Simulation summary

According to r²SCAN+rVV10, a top Sn atom (originally bonded to 6 F) carrying 2 OH (the surface has 2 F fewer) on SnF4(001) facet (1.65 nm² surface cell) has a Bader charge on Sn of 2.80 e, an overall QTAIM (Bader) charge of the ligands of -1.23 e, an outward displacement of the Sn atom of 0.04 Å, a shortest Sn-surface bond distance, d_min of 2.04 Å and a remaining surface coordination of the Sn atom, ligands excluded of 2.
At the r²SCAN+rVV10 level, Sn on Mg's site in Mg3CdTe4 (P-43m) (an ordered alloy) shows a tin Bader net charge at a total defect charge of +2 of 0.88 e, a tin Bader net charge at a total defect charge of +1 of 0.77 e and a tin Bader net charge at a total defect charge of 0 of 0.71 e.
According to r²SCAN+rVV10, a top Sn atom (originally bonded to 5 O and 1 F) carrying 2 Me2amd (the surface has 2 F fewer; Me2amd = N,N'-dimethylacetamidinate) on surface-fluorinated rutile-type SnO2(110) with an areal F density of 9.3 nm⁻² (1.29 nm² surface cell) (remark: a state may be metastable; sensitive to the slab's thickness) has a Bader charge on Sn of 2.52 e, an overall QTAIM (Bader) charge of the ligands of -0.80 e, an outward displacement of the Sn atom of 0.34 Å, a shortest Sn-surface bond distance, d_min of 2.10 Å and a remaining surface coordination of the Sn atom, ligands excluded of 5.
According to r²SCAN+rVV10, a neutral Sn atom on Ga's site in clean (11-20) surface of GaN (1.14 nm² surface cell) has a QTAIM charge of the Sn atom in the top atomic layer of 1.53 e, a Bader charge of Sn in the first subsurface layer of 2.02 e, a q_Bader(Sn), third atomic layer of 2.02 e, a Bader charge of the Sn atom in the fourth atomic layer of 2.04 e and a net Bader charge of the tin atom in the fifth atomic layer of 2.00 e.